First-principles data

- YIrGe2 (Cmcm): DFT (r2SCAN) volume 19.3 Å³/atom
- Ga2SeS (R3m), R3m order with 33% unlike pairs: MACE-MPA-0+D3(BJ) (machine-learned potential) volume 23.7 Å³/atom